tetragonal CoF6LiTl in P4_2nm / r²SCAN+U / energy of formation: -2.4 eV/atom
monoclinic ErNaO8S2 in P2_1/m / r2SCAN / elastic constant (C44): 20.2 GPa / elastic constant (C55): 33.9 GPa / elastic constant (C66): 19.7 GPa / elastic constant (C15): 0.4 GPa / elastic constant (C25): 6.6 GPa / elastic constant (C35): 8.2 GPa
triclinic AgC2S2O6F6 (silver(II) triflate) in P-1 / r²SCAN+rVV10 / largest spin moment within a sphere: 0.48 μB
orthorhombic Al7CaNi5 in Imm2 / r2SCAN / unscreened plasma energy of free electrons: 3.41 eV / least unscreened plasma energy over polarisations: 3.06 eV / lowest plasmon: 16.36 eV / plasmonic quality −ε1/ε2 at 633 nm: 0.31 / sunlight absorbed by an opaque piece: 39 % / daylight through a 10 nm film: 32 %
Mg3CoAl3Ge2 in P-62m / r2SCAN / interband ε2 (3 eV): 29 / interband ε2 (5 eV): 7.1
orthorhombic AsH4Mn3O8 in Pnma / r²SCAN+U / field gradient Vzz (As): 0.49 ×10²¹ V/m² / field gradient's asymmetry (As): 0.43 / quadrupole coupling size (As): 3.72 MHz / highest NQR line (As): 1.91 MHz
tetragonal Fe3O6Rb5 in I-42d / r²SCAN+U / net moment: 0.2 μB/atom
tetragonal Mo3Si4 in I4/mmm / r2SCAN / nearest neighbours (Mo–Si): 2.56 Å